First-principles data

InAlO3 [R32] by DFT (PBE) -> calculated E_g 2.4 eV
AlIn2Y2N5 [#44], at 6 GPa by DFT (PBE) (remark: doubtful) -> hole eff. mass (directional harmonic avg.) 0.568 m_0
La2SrP2Cl2 [#9], +1% biaxial strain parallel to (001) by PET-MAD-S 1.6 (machine-learned potential) -> average volume per atom 27 Å^3/atom
ordered NbS1.5Se0.5 [#156] by DFT-LDA -> density of states N(E) averaged over approximately E_F ± 0.2 eV 0.888 states/eV per atom
Sc2InN3 [C2/m], -1.5% uniaxial strain along [001] by DFT-LDA -> calculated E_g 0.9 eV
α-W2C [#164] by optB88-vdW -> average volume per atom 13 Å^3/atom
TaSSe [#160] by r2SCAN meta-GGA (remark: doubtful: it includes the strain energy of another functional's geometry) -> E_f -1.1 eV per atom
Al6N5P [P3m1] by DFT (PBEsol) -> bulk modulus K 160 GPa
ZnCoSe2 [#8] by DFT (PBEsol) -> magnetization M 0.0 μB per atom
NiCo2RuSi8 [#8], at 4 GPa by r2SCAN meta-GGA -> d_max from Ru to its first coordination shell 2.417 angstrom, volume change -1.971 %
HfWCSi [#160], at the lattice parameters of WTiCSi by DFT-LDA -> density of states N(E) averaged over approximately E_F ± 0.2 eV 0.521 states/eV per atom, mean Fermi speed 4.122 10⁵ m/s
TiTeSe [P3m1] by optB88-vdW -> density of states N(E) averaged over approximately E_F ± 0.2 eV 0.361 states/eV per atom, mean Fermi speed 3.088 10⁵ m/s
ordered VS1.5Se0.5, 2D form, biaxial in-plane strain ε = +4% by r2SCAN meta-GGA -> calculated E_g 0.1 eV
ZnCdC2O6 [R-3] by DFT (PBE) -> hole eff. mass (directional harmonic avg.) 1.808 m_0
HfSn3O8 [I-42m] by r2SCAN+rVV10 -> electron effective mass m* 0.25 m_0
BiTlI4 [#65] by DFT (PBEsol) -> average volume per atom 46 Å^3/atom